β-Si3N4(0001) with 6.0 NH2 and 6.0 NH per nm², N atom (in C8H21N3Ta; bonded to 2 C and Ta) of the adsorbed product of the step N-Ta(NtBu)(NEt2)2* + NH3 → N-Ta(NtBu)(NH2)(NEt2)* + HNEt2 (earlier: Ta(NtBu)(NEt2)3 binds at N-H and loses NEt2 as HNEt2), coverage 0.67 per nm² | r2SCAN+rVV10 (remark: the product may have lower forms) | minimum bond distance r$_{min}$(N–C) 1.45 angstrom | largest bonded N–C distance 1.46 angstrom | d(N–Ta) 1.98 angstrom | height z (z = 0 at the top heavy atom of the adsorbate-free surface) 2.5 angstrom